Simulation summary

According to DFT-HSE06, Rh on Hf's site in HfZrO4 (Pc) (polar orthorhombic phase, Hf and Zr in alternate (001) planes, charge +1, spin 1, about C1 symmetry, nucleus: Hf with 7 O at 2.02 to 2.40 Å, 3.43 Å from the atom with the most spin) has an integrated spin magnetization in the atom's Voronoi volume of 0.001 electrons.

At the DD-PBE0 on HSE06 geometries level, a substitutional Te dopant paired with a substitutional Te dopant in diamond cubic Si (Fd-3m) (charge +1, spin 1/2, about C3v symmetry, nucleus: Te with 3 Si at 2.56 to 2.57 Å, part of the defect, 2.56 Å from the atom with the most spin) (remark: probably depends on the cell's size) shows an integrated spin magnetization in the atom's Voronoi volume of 0.029 electrons.

At the DFT-HSE06 level, Ta replacing Hf paired with interstitial N in monoclinic HfO2 (P21/c) (charge -3, spin 1/2, about C1 symmetry, nucleus: Hf with 7 O at 2.03 to 2.60 Å and 1 N at 2.23 Å, 3.42 Å from the atom with the most spin) shows an integrated spin magnetization in the atom's Voronoi volume of 0.020 electrons, a net s-electron spin within the atom's projector augmented-wave sphere of 0.003 electrons, an atomic p spin population ρp (PAW sphere) of 0.001 electrons and an integrated d spin density inside the atomic PAW sphere of 0.016 electrons.

According to DD-PBE0 on HSE06 geometries, Nb replacing Zr paired with Y replacing Zr in monoclinic ZrO2 (charge +1, spin 1/2, about C1 symmetry, nucleus: Nb with 7 O at 1.89 to 2.28 Å, part of the defect, 3.69 Å from the atom with the most spin) has an integrated spin magnetization in the atom's Voronoi volume of -0.002 electrons.